Formula; Space group; System; Method; Result
trigonal ordered In0.25Sc0.25Al0.5N; P3m1, trigonal; (10-10) in-plane biaxial strain of +2%; HSE06; calculated energy band gap 2.4 eV
rhombohedral ordered In0.5Ga0.5P0.5Sb0.5; R3m, rhombohedral; -; PBEsol; mean atomic volume 27 Å³ per atom
cubic Ag3Hg intermetallic; Pm-3m, cubic; lattice fixed to that of Ti3Hg; PBE; "DOS near EF (about ±0.2 eV) 0.253 states/eV per atom; Fermi-surface average of vF 13.45 10⁵ m/s; Voigt–Reuss–Hill shear modulus 30.36 GPa; modulus of elasticity (Hill average) 83.90 GPa; c11 139.1 GPa; c12 107.6 GPa"
O3-NaVS2; R-3m, rhombohedral; -; PBE; "DOS near EF (about ±0.2 eV) 1.068 states/eV per atom; Fermi-surface average of vF 0.756 10⁵ m/s; spin polarisation near the Fermi level 100 %; maximum atom-resolved spin moment 1.803 μB; relative energy E_rel (reference: R3m structure) -15.48 meV/atom"